According to PBE, In6PtGe2O9 in Fm-3m (+0.5% biaxial strain in the (001) plane) has an elastic strain energy of 0.209 meV/atom and a mean in-plane stress σ∥ (positive = tensile) of 0.717 GPa.
According to GFN1-xTB (tight binding), AlGaP2 in P-4m2 (-1.5% uniaxial strain along [110]) has an elastic strain energy of 1.046 meV/atom and a uniaxial normal stress (compression negative) of -1.018 GPa.
According to SevenNet-0 (machine-learned potential), LaYAl2O6 in R32 (-0.5% biaxial strain in the (0001) plane) has an elastic strain energy of 0.683 meV/atom and a mean in-plane stress σ∥ (positive = tensile) of -2.031 GPa.
At the PBEsol level, ordered GaAs₀.₆Sb₀.₄ in Cm ((001)-plane biaxial strain: -2.4%) shows an elastic strain energy of 11.14 meV/atom and a mean in-plane stress σ∥ (positive = tensile) of -2.967 GPa.
At the MACE-MPA-0+D3(BJ) (machine-learned potential) level, a nanosheet of gallium telluride (uniaxial strain of +4% in the sheet plane, transverse to the shortest primitive vector) shows an elastic strain energy of 6.258 meV/atom and a uniaxial stress (tension positive) of 1.239 N/m.
According to SevenNet-0 (machine-learned potential), tetragonal indium monotelluride (applied [001]–[100] shear of +2.25%) has an elastic strain energy of -0.011 meV/atom and a shear stress τ of 0.026 GPa.
At the rigid-ion Morse (force field) level, O6 Si2 Zr1 in C222 ((001) in-plane biaxial strain of +3.6%, no out-of-plane cell relaxation) shows an elastic strain energy of 30.91 meV/atom and a mean in-plane stress σ∥ (positive = tensile) of 7.373 GPa.
According to Stillinger-Weber (force field), HgZnSSe in R3m (+2% biaxial strain in the (0001) plane) has an elastic strain energy of 6.780 meV/atom and a mean in-plane stress σ∥ (positive = tensile) of 2.293 GPa.
At the PBEsol level, alpha-zinc phosphide ((100) in-plane biaxial strain of +3%, no out-of-plane cell relaxation) shows an elastic strain energy of 16.22 meV/atom and a mean in-plane stress σ∥ (positive = tensile) of 4.718 GPa.
At the PET-MAD-S 1.6 (machine-learned potential) level, ordered SrZr₀.₅Ti₀.₅O₃ in I4/m ((100)-plane biaxial strain: +1.5%) shows an elastic strain energy of 5.843 meV/atom and a mean in-plane stress σ∥ (positive = tensile) of 4.690 GPa.
According to Tersoff (force field), ordered Ge₀.₇₅Si₀.₂₅ in C2/m (+2% [001] uniaxial strain) has an elastic strain energy of 3.834 meV/atom and a uniaxial normal stress (compression negative) of 2.801 GPa.
According to PBEsol, Ag1 Cu1 in P3m1 ((112̄0)-plane biaxial strain: -1.5%) (remark: doubtful) has an elastic strain energy of 3.226 meV/atom.
At the PET-OMat-S+D3(BJ) (machine-learned potential) level, silver tetrafluoroaurate in I4/mcm ((001)-plane biaxial strain: +2%) shows an elastic strain energy of 1.840 meV/atom and a mean in-plane stress σ∥ (positive = tensile) of 0.941 GPa.
According to GFN1-xTB (tight binding), rocksalt silver chloride (+1.6% [001] uniaxial strain) has an elastic strain energy of 1.325 meV/atom and a uniaxial normal stress (compression negative) of 1.199 GPa.
At the PET-OMat-S (machine-learned potential) level, ordered Ga₀.₅Al₀.₅As₀.₅P₀.₅ in Cm (+1.5% [100] uniaxial strain) shows an elastic strain energy of 1.735 meV/atom and a uniaxial normal stress (compression negative) of 1.677 GPa.
At the CHGNet 0.3.0 (machine-learned potential) level, a nanosheet of indium monosulfide (uniaxial strain εxx = -2.4%, x ∥ shortest lattice vector) shows an elastic strain energy of 1.104 meV/atom and a uniaxial stress (tension positive) of -0.407 N/m.
According to MACE-MPA-0 (machine-learned potential), HfSnSi2O8 in I-4m2 (-3.6% biaxial strain in the (001) plane) has an elastic strain energy of 34.58 meV/atom and a mean in-plane stress σ∥ (positive = tensile) of -15.16 GPa.
At the PBEsol level, ordered Ga₀.₅In₀.₅As₀.₂₅Sb₀.₇₅ in Pm ((100) in-plane biaxial strain of -3%, no out-of-plane cell relaxation) shows an elastic strain energy of 23.46 meV/atom and a mean in-plane stress σ∥ (positive = tensile) of -4.179 GPa.
According to PBE, cubic rubidium selenide ((110) in-plane biaxial strain of +2.4%, no out-of-plane cell relaxation) has an elastic strain energy of 4.603 meV/atom and a mean in-plane stress σ∥ (positive = tensile) of 0.680 GPa.
According to PBEsol, GaAl2F9 in P4/mmm (-1.5% uniaxial strain along [110], other dimensions held) (remark: doubtful) has an elastic strain energy of 2.402 meV/atom.
At the rVV10 level, Bi2Se in P-3m1 (+1% biaxial strain in the (0001) plane, other dimensions held) (remark: doubtful) shows an elastic strain energy of 1.887 meV/atom.
According to PBEsol, NiAs-type molybdenum mononitride (+2.25% [0001] uniaxial strain) (remark: doubtful) has an elastic strain energy of 10.10 meV/atom.
At the PBE level, Na2CO3 in C2/m (-1.5% biaxial strain in the (001) plane) shows an elastic strain energy of 2.129 meV/atom and a mean in-plane stress σ∥ (positive = tensile) of -1.711 GPa.
At the CHGNet 0.3.0 (machine-learned potential) level, a nanosheet of Nb1 S2 Se2 W1 (both in-plane lattice constants changed by +0.75%) shows an elastic strain energy of 0.874 meV/atom and a mean in-plane 2D stress (positive = tensile) of 0.489 N/m.